Computed values

| Compound | Symmetry | Theory | Result |
|---|---|---|---|
| silver copper zirconium sulfide AgCuZrS3 | No. 63 | hybrid DFT (HSE06) | calculated band gap 1.40 eV |
| C8H16CoO12 | No. 2 | r2SCAN+U+rVV10 | electron density of states mass 4.1 m_e; effective density of conduction states at 300 K 2.1e+20 per cm³; distance to the next conduction band of its spin 0.21 eV; hole mass 2.6 m_e; hole density of states mass 3.9 m_e; effective density of valence states at 300 K 1.9e+20 per cm³ |
| Rh2CuSn intermetallic | No. 123 | DFT (r2SCAN) | formation energy -0.27 eV/atom |
| Ti4CAs2 | Pbam | DFT (r2SCAN) | volume 15.3 Å³/atom |